Relaxed structures from a DFT study of these cases:
- an O vacancy with added NH near the interface of amorphous Al2O3 on ZnO(11-20)
- an O vacancy near the interface of amorphous Al2O3 on ZnO(11-20)

They can include metastable forms and reference structures, such as a clean host or a free molecule. Learned potentials proposed many of the starting structures, and made any amorphous part.

A periodic cell (Al50HNO138Zn64, charge +1, net moment 1 μB), relaxed in HSE06:
254
Lattice="11.2082 0 0 0 10.4233 0 0 0 24.4161" pbc="T T T"
Zn 7.528 2.713 0.241
O 3.946 7.17 0.495
O 9.691 1.751 0.57
Zn 3.836 5.165 0.599
O 7.56 10.053 0.57
Zn 9.556 10.218 0.574
O 1.864 4.631 0.738
O 7.561 4.616 0.702
O 3.784 2.089 0.826
Zn 1.864 2.63 0.775
O 9.472 7.295 0.814
Zn 1.992 7.92 0.757
Zn 7.63 7.936 0.798
O 2.004 9.819 0.804
Zn 3.748 0.078 0.909
Zn 9.318 5.262 0.921
O 6.723 2.093 2.197
Zn 4.83 7.818 2.242
Zn 6.729 0.138 2.281
Zn 10.353 2.534 2.252
O 4.731 4.659 2.277
Zn 6.644 5.211 2.254
O 6.686 7.214 2.343
O 4.874 9.81 2.325
O 10.385 9.787 2.331
Zn 1.038 10.413 2.344
O 1.047 1.982 2.381
Zn 4.878 2.689 2.382
O 10.406 4.536 2.366
O 1.122 7.192 2.419
Zn 10.476 7.83 2.412
Zn 1.038 5.238 2.456
O 3.911 1.983 3.949
O 9.483 1.978 3.932
Zn 7.619 2.636 3.854
O 7.587 4.611 3.931
Zn 3.877 5.238 3.947
O 3.912 7.218 3.896
O 7.616 9.806 3.887
Zn 3.908 10.418 3.947
Zn 2.029 2.584 3.979
O 2.022 4.567 4.003
Zn 9.465 5.181 3.994
O 9.49 7.166 3.988
Zn 2.045 7.846 4.01
Zn 7.622 7.817 3.957
O 2.031 9.819 3.983
Zn 9.485 10.421 3.95
O 6.721 1.98 5.525
Zn 10.437 2.578 5.547
Zn 4.839 7.809 5.534
Zn 6.716 10.42 5.521
O 1.104 1.966 5.614
Zn 4.849 2.602 5.564
O 4.82 4.584 5.561
O 10.43 4.559 5.602
Zn 1.091 5.187 5.623
Zn 6.695 5.204 5.562
O 1.102 7.17 5.616
O 6.703 7.186 5.596
Zn 10.436 7.793 5.589
O 4.848 9.788 5.559
O 10.433 9.777 5.574
Zn 1.093 10.408 5.595
Zn 7.668 2.582 7.138
O 7.656 9.768 7.138
O 9.535 1.943 7.201
O 3.93 1.959 7.195
Zn 2.054 2.574 7.226
O 2.037 4.554 7.24
O 7.638 4.563 7.185
Zn 3.904 5.184 7.192
Zn 9.516 5.165 7.236
O 9.505 7.149 7.214
O 3.914 7.167 7.17
Zn 2.04 7.782 7.226
Zn 7.643 7.789 7.206
O 2.045 9.764 7.209
Zn 3.909 10.401 7.163
Zn 9.526 10.384 7.212
Zn 6.737 10.4 8.741
O 6.773 1.957 8.806
Zn 10.489 2.534 8.811
Zn 4.895 2.572 8.791
O 4.852 4.551 8.818
Zn 6.72 5.184 8.8
Zn 4.856 7.795 8.764
Zn 10.46 7.758 8.803
O 10.471 9.739 8.841
O 4.866 9.772 8.782
Zn 1.123 10.383 8.826
O 1.161 1.941 8.887
O 10.447 4.514 8.865
Zn 1.113 5.132 8.876
O 1.112 7.121 8.86
O 6.721 7.167 8.883
O 7.734 9.709 10.3
O 4.002 1.953 10.437
Zn 7.751 2.617 10.369
O 7.647 4.599 10.428
Zn 3.915 5.115 10.435
O 3.911 7.106 10.366
O 9.543 7.082 10.423
Zn 2.047 7.745 10.446
Zn 7.72 7.766 10.445
O 2.052 9.714 10.425
Zn 3.897 10.398 10.367
O 9.596 1.874 10.462
Zn 2.118 2.538 10.511
O 2.042 4.529 10.511
Zn 9.563 5.08 10.531
Zn 9.607 10.307 10.517
O 4.975 9.752 11.926
Zn 6.856 10.381 11.875
O 6.812 1.923 12.028
Zn 10.674 2.338 12.046
Zn 4.744 7.718 11.967
Zn 4.884 2.525 12.105
O 10.548 4.314 12.123
O 4.915 4.548 12.115
Zn 6.804 5.179 12.148
Zn 10.48 7.654 12.062
O 1.361 1.756 12.195
O 1.231 7.145 12.233
O 10.498 9.619 12.203
Zn 1.21 10.22 12.17
Zn 1.181 5.065 12.253
O 6.574 7.207 12.485
O 8.042 4.162 13.203
N 9.395 6.51 13.236
O 2.716 9.366 13.221
O 7.956 9.444 13.207
H 8.442 6.84 13.272
O 9.319 1.545 13.438
Al 7.785 2.466 13.437
O 2.5 4.115 13.404
O 3.732 6.764 13.432
O 3.822 1.547 13.466
Al 4.204 10.258 13.494
Al 4.003 5.013 13.62
Al 2.268 7.73 13.595
Al 9.746 4.719 13.741
Al 2.227 2.344 13.828
Al 6.818 8.309 13.907
Al 9.563 9.906 13.89
O 0.591 2.823 14.401
O 0.252 5.491 14.406
O 5.673 9.686 14.436
O 11.077 0.199 14.616
O 6.735 1.966 14.779
O 9.871 8.26 14.791
Al 10.407 1.893 14.88
O 4.926 4.216 14.878
O 9.537 3.626 15.148
O 1.324 8.099 15.084
Al 11.117 7.033 15.163
Al 6.825 0.295 15.407
Al 1.289 4.296 15.352
O 7.333 7.445 15.381
O 8.555 10.368 15.533
O 2.417 0.361 15.704
O 2.735 5.505 15.746
Al 0.982 9.832 15.727
O 2.54 2.952 15.785
Al 6.164 3.218 15.949
Al 8.892 7.753 16.238
Al 3.791 4.129 16.286
O 6.889 4.854 16.253
O 4.892 7.704 16.323
Al 6.196 6.472 16.51
O 10.168 1.745 16.642
O 10.24 6.616 16.629
Al 3.158 1.486 16.872
O 4.668 2.669 16.943
Al 9.996 3.492 16.853
O 0.371 4.321 16.922
O 6.284 0.093 17.042
Al 3.396 6.722 16.996
Al 9.45 0.124 17.112
O 11.093 9.682 17.212
O 7.301 2.722 17.318
O 4.599 5.392 17.453
O 8.688 8.773 17.648
Al 4.985 9.095 17.648
O 1.691 6.825 17.727
O 3.899 0.035 17.844
Al 7.448 4.554 17.911
Al 0.145 5.9 17.998
O 7.187 6.571 18.011
Al 7.017 1.255 18.225
O 9.206 4.417 18.162
O 2.153 1.608 18.433
O 3.864 7.852 18.432
O 8.659 0.709 18.623
O 2.797 4.173 18.825
Al 7.582 8.083 18.863
Al 11.103 9.011 18.874
Al 4.521 4.498 19.032
Al 1.327 3.071 19.088
O 10.66 7.297 19.128
O 6.134 9.106 19.116
Al 2.816 0.146 19.207
O 6.271 4.148 19.21
Al 2.337 7.652 19.156
O 10.864 2.396 19.346
O 1.627 9.245 19.309
O 0.396 4.755 19.423
Al 9.974 3.948 19.763
O 6.283 1.473 19.902
Al 9.687 1.262 20.076
O 10.388 9.951 20.187
O 8.645 2.768 20.296
Al 5.723 10.256 20.434
Al 6.975 3.127 20.514
O 2.171 6.641 20.49
O 8.139 7.733 20.484
O 3.92 10.309 20.641
Al 2.325 4.816 20.667
Al 9.778 6.959 20.661
O 4.192 4.739 20.764
O 1.79 3.048 20.85
O 9.466 5.227 20.903
O 6.872 4.375 21.79
O 11.032 7.627 21.759
O 6.639 9.65 21.814
O 1.391 0.174 22.004
O 10.152 1.189 21.953
Al 10.886 9.945 21.951
Al 5.283 5.077 22.093
O 5.457 6.836 22.131
Al 1.601 7.096 22.143
Al 7.096 7.782 22.1
Al 1.657 1.977 22.188
Al 3.142 10.115 22.326
O 1.836 5.275 22.36
Al 8.651 4.942 22.503
O 2.933 8.277 22.517
O 3.306 1.576 22.705
O 8.486 6.794 22.753
O 8.784 3.299 23.092
Al 10.127 2.278 23.357
Al 4.578 7.924 23.388
O 10.178 9.232 23.424
O 0.683 2.771 23.476
O 4.627 4.165 23.483
Al 10.232 7.371 23.537
O 6.127 1.571 23.616
O 10.304 5.321 23.581
O 4.52 9.809 23.553
Al 6.363 10.161 23.585
Al 4.559 2.391 23.656
Al 0.845 5.089 23.762
O 6.392 8.249 23.781
O 0.875 6.991 23.901

A periodic cell (Al50HNO138Zn64), relaxed in HSE06:
254
Lattice="11.2082 0 0 0 10.4233 0 0 0 24.4161" pbc="T T T"
Zn 7.532 2.711 0.245
O 3.945 7.174 0.496
O 9.667 1.753 0.573
Zn 3.838 5.168 0.598
O 7.553 10.053 0.574
Zn 9.548 10.217 0.575
O 1.864 4.641 0.734
O 7.556 4.612 0.71
O 3.78 2.096 0.824
Zn 1.857 2.634 0.769
O 9.471 7.298 0.817
Zn 1.996 7.93 0.76
Zn 7.627 7.933 0.794
O 2.001 9.827 0.81
Zn 3.746 0.086 0.908
Zn 9.312 5.261 0.908
O 6.717 2.092 2.198
Zn 10.347 2.538 2.248
Zn 4.829 7.822 2.246
Zn 6.725 0.138 2.287
O 4.728 4.663 2.276
Zn 6.64 5.213 2.256
O 6.684 7.217 2.34
O 4.868 9.813 2.325
O 10.381 9.791 2.33
Zn 1.034 10.42 2.348
O 1.041 1.988 2.377
Zn 4.874 2.693 2.381
O 10.405 4.539 2.353
O 1.123 7.197 2.418
Zn 10.477 7.833 2.41
Zn 1.035 5.242 2.454
O 3.906 1.984 3.943
O 9.478 1.978 3.924
Zn 7.614 2.634 3.857
O 7.586 4.61 3.923
Zn 3.875 5.242 3.95
O 3.914 7.222 3.899
O 7.61 9.807 3.892
Zn 2.026 2.587 3.978
O 2.022 4.57 3.994
Zn 9.462 5.183 3.983
O 9.491 7.167 3.981
Zn 2.046 7.85 4.013
Zn 7.622 7.819 3.956
O 2.027 9.822 3.981
Zn 3.905 10.419 3.953
Zn 9.479 10.421 3.953
O 6.715 1.974 5.517
Zn 10.431 2.575 5.545
Zn 4.84 7.807 5.55
Zn 6.712 10.414 5.54
O 1.098 1.966 5.603
Zn 4.846 2.599 5.564
O 4.819 4.583 5.555
O 10.433 4.557 5.578
Zn 1.092 5.188 5.621
Zn 6.694 5.203 5.556
O 1.107 7.171 5.615
O 6.705 7.184 5.585
Zn 10.44 7.793 5.586
O 4.841 9.785 5.559
O 10.427 9.776 5.57
Zn 1.087 10.409 5.599
Zn 7.657 2.562 7.145
O 9.526 1.93 7.182
O 3.923 1.954 7.181
Zn 2.049 2.57 7.221
O 7.641 4.545 7.158
O 2.043 4.551 7.223
Zn 3.908 5.183 7.197
Zn 9.514 5.16 7.215
O 9.515 7.142 7.199
O 3.919 7.164 7.179
Zn 2.047 7.783 7.235
Zn 7.648 7.78 7.207
O 2.038 9.764 7.202
O 7.645 9.759 7.154
Zn 3.908 10.394 7.178
Zn 9.515 10.371 7.221
O 6.753 1.923 8.789
Zn 10.477 2.505 8.804
Zn 4.886 2.562 8.788
O 4.844 4.546 8.819
O 10.47 4.488 8.81
Zn 6.719 5.161 8.778
O 6.725 7.14 8.847
Zn 4.857 7.777 8.802
Zn 10.471 7.752 8.804
O 10.453 9.733 8.843
O 4.855 9.754 8.781
Zn 1.107 10.374 8.83
Zn 6.733 10.361 8.794
O 1.153 1.934 8.866
Zn 1.124 5.137 8.864
O 1.135 7.123 8.865
O 9.58 1.836 10.438
O 3.981 1.941 10.408
Zn 7.723 2.525 10.384
O 7.669 4.512 10.358
Zn 3.908 5.143 10.444
O 3.951 7.124 10.427
O 9.559 7.059 10.388
O 2.039 9.715 10.412
O 7.689 9.68 10.367
Zn 3.893 10.378 10.383
Zn 2.108 2.543 10.494
O 2.037 4.536 10.498
Zn 9.576 5.048 10.456
Zn 2.082 7.749 10.467
Zn 7.692 7.713 10.459
Zn 9.565 10.261 10.545
O 4.909 9.744 11.948
O 6.787 1.843 12.044
Zn 10.621 2.35 12.026
Zn 6.764 5.063 12.048
Zn 6.795 10.241 12.048
Zn 4.874 2.49 12.087
O 10.528 4.321 12.087
O 4.873 4.515 12.107
Zn 10.473 7.638 12.094
Zn 4.852 7.748 12.073
O 1.302 1.789 12.154
Zn 1.147 5.093 12.232
O 6.698 7.085 12.248
O 1.232 7.155 12.235
O 10.503 9.616 12.211
Zn 1.19 10.239 12.156
H 8.775 6.133 12.271
O 8.014 4.108 13.145
N 9.193 6.515 13.112
O 8.014 9.322 13.233
O 2.651 9.409 13.226
O 9.304 1.528 13.434
O 3.72 1.605 13.393
Al 7.755 2.431 13.439
O 2.452 4.171 13.41
O 3.743 6.782 13.422
Al 4.135 10.322 13.534
Al 3.985 5.027 13.622
Al 7.803 7.62 13.618
Al 2.281 7.756 13.589
Al 9.691 4.785 13.691
Al 2.169 2.395 13.761
Al 9.572 9.942 13.917
O 0.566 2.86 14.385
O 0.207 5.531 14.382
O 5.491 9.974 14.513
O 11.083 0.246 14.622
O 6.781 1.986 14.826
O 9.9 8.307 14.832
Al 10.388 1.934 14.868
O 4.915 4.213 14.864
O 9.516 3.679 15.111
O 1.343 8.116 15.092
Al 11.133 7.064 15.165
Al 1.283 4.335 15.318
Al 6.783 0.253 15.388
O 7.486 7.349 15.366
O 8.552 10.388 15.538
O 2.411 0.37 15.73
O 2.745 5.543 15.711
Al 0.981 9.853 15.719
O 2.515 2.985 15.792
Al 6.155 3.214 15.956
Al 3.783 4.148 16.269
O 6.86 4.853 16.263
O 4.962 7.699 16.339
Al 8.957 7.793 16.291
Al 6.29 6.518 16.45
O 10.149 1.807 16.631
O 10.289 6.651 16.652
Al 9.979 3.559 16.81
Al 3.158 1.508 16.861
O 4.652 2.686 16.944
O 0.362 4.362 16.894
Al 3.437 6.74 16.985
O 6.338 0.069 17.078
Al 9.449 0.18 17.098
O 11.085 9.723 17.211
O 7.276 2.744 17.355
O 4.545 5.373 17.478
Al 5.018 9.128 17.614
O 1.721 6.815 17.726
O 8.708 8.789 17.699
O 3.933 0.071 17.846
Al 7.422 4.566 17.918
Al 0.178 5.908 17.99
O 7.198 6.574 18.013
Al 7.025 1.259 18.227
O 9.19 4.429 18.155
O 2.151 1.609 18.441
O 3.858 7.906 18.403
O 8.674 0.737 18.627
O 2.772 4.161 18.876
Al 7.575 8.083 18.874
Al 11.093 9.034 18.862
Al 4.499 4.486 19.035
Al 1.322 3.057 19.112
O 10.687 7.312 19.13
Al 2.344 7.664 19.14
O 6.129 9.092 19.138
Al 2.828 0.143 19.185
O 6.255 4.165 19.232
O 1.623 9.255 19.3
O 10.863 2.397 19.369
O 0.385 4.758 19.416
Al 9.966 3.955 19.747
O 6.288 1.473 19.914
Al 9.683 1.27 20.083
O 10.384 9.957 20.195
O 8.643 2.782 20.309
Al 5.72 10.255 20.43
Al 6.969 3.131 20.51
O 2.178 6.654 20.483
O 8.146 7.731 20.495
Al 9.793 6.964 20.641
O 3.917 10.31 20.642
Al 2.319 4.818 20.665
O 4.186 4.739 20.776
O 1.765 3.053 20.88
O 9.465 5.239 20.898
O 6.873 4.375 21.797
O 11.027 7.631 21.763
O 6.636 9.652 21.819
O 1.385 0.166 22.018
O 10.14 1.186 21.965
Al 10.878 9.944 21.952
Al 5.283 5.079 22.091
O 5.457 6.838 22.134
Al 1.602 7.109 22.13
Al 7.096 7.784 22.1
Al 1.649 1.968 22.199
Al 3.142 10.117 22.319
O 1.83 5.291 22.359
Al 8.643 4.947 22.488
O 2.936 8.281 22.517
O 3.304 1.575 22.706
O 8.471 6.789 22.773
O 8.795 3.317 23.103
Al 10.123 2.278 23.362
Al 4.578 7.927 23.387
O 10.166 9.231 23.426
O 0.679 2.741 23.496
O 4.628 4.168 23.486
Al 10.223 7.372 23.534
O 6.125 1.573 23.62
O 10.311 5.337 23.58
O 4.517 9.812 23.555
Al 6.359 10.163 23.585
Al 4.556 2.394 23.654
Al 0.85 5.129 23.768
O 6.387 8.252 23.784
O 0.878 7.012 23.901
